{"formula": "triclinic Zn4In4GaGe3", "sg": "P1", "xc": "r2SCAN", "remark": "doubtful: the reference from which the result counts may be unsound", "ΔH_mix relative to ZnInGa (C2/m) and ZnInGe (C2/m) [meV atom⁻¹]": 0.537}